r²SCAN predicts that mode I cleavage on (100) in zirconium nitride (ZrN) (space group Fm-3m) (remark: this method missed its lab check; leaves out plastic flow and lattice trapping) has a Griffith mode-I fracture toughness of 1.17 MPa m^0.5.